{"formula": "NiSc₆Zn₅", "sg": "Cmmm, orthorhombic", "case": "(0 1 0) face, 13.9 Å thick film", "xc": "HSE06", "remark": "doubtful: it includes the strain energy of another functional's geometry", "surface energy [J/m2]": 1.43}
{"formula": "Hf₆NiSe₂", "sg": "P6̄2m, hexagonal", "case": "(101̄0) face, 6.3 Å thick film", "xc": "PBEsol", "density of states within about 0.2 eV of the Fermi level [states/eV per atom]": 1.163}
{"formula": "HfCo4Ge6", "sg": "I-42m", "case": "(100) surface, 9.2 Å film", "xc": "HSE06", "work function [eV]": 4.46}
{"formula": "Mo₂Ti₃Zn", "sg": "P4/mmm, tetragonal", "case": "(1 0 1) face, 9.0 Å thick film", "xc": "HSE06", "work function [eV]": 3.26}
{"formula": "TiCu2Al", "sg": "Fm-3m", "xc": "LDA", "density of states within about 0.4 eV of the Fermi level [states/eV per atom]": 0.456}
{"formula": "HfNiSi₃", "sg": "Cmmm, orthorhombic", "case": "(0 1 0) face, 10.1 Å thick film", "xc": "optPBE-vdW", "density of states within about 0.2 eV of the Fermi level [states/eV per atom]": 0.498}
{"formula": "InScSe₃Zn", "sg": "P2₁/m, monoclinic", "case": "(0 1 0) face, 3.9 Å thick film", "xc": "HSEsol", "ionization energy [eV]": 6.17}
{"formula": "GaMgPd₄Zn₂", "sg": "P4/mmm, tetragonal", "case": "neutral zinc vacancy (next to 4 Ga and 8 Pd), periodic cell with 32 atoms", "xc": "r²SCAN", "density of states within about 0.4 eV of the Fermi level [states/eV per atom]": 0.275}
{"formula": "Li₄O₅Se", "sg": "C2/c, monoclinic", "case": "vanadium-on-selenium substitution, site fraction 1/4", "xc": "r²SCAN", "net spin moment of the cell [μB]": 1, "largest spin moment on one atom [μB]": 0.482}
{"formula": "rock-salt magnesium selenide", "sg": "Fm3̄m, cubic", "xc": "MS1", "volume [Å³/atom]": 20.6}
{"formula": "silver indium telluride", "sg": "Pna2₁, orthorhombic", "case": "cadmium-on-indium substitution, site fraction 1/8", "xc": "PET-OMat-S (machine-learned potential)", "substitution energy [eV]": 0.23}
{"formula": "HfPd2Cu", "sg": "P4/mmm", "case": "(110) surface, 9.4 Å film", "xc": "r²SCAN", "theoretical band gap [eV]": 0.00}